Computed values

Ru3Rh [#59] was studied in r2SCAN, where its Ru–Ru nearest-neighbor distance equals 2.64 Å and its d_NN(Ru–Rh) equals 2.65 Å.
K3NdY2Se6 [#12] was studied in r2SCAN+rVV10, where its d_NN(Y–Se) equals 2.89 Å, its d_NN(Nd–Se) equals 2.96 Å and its d_NN(K–Se) equals 3.24 Å.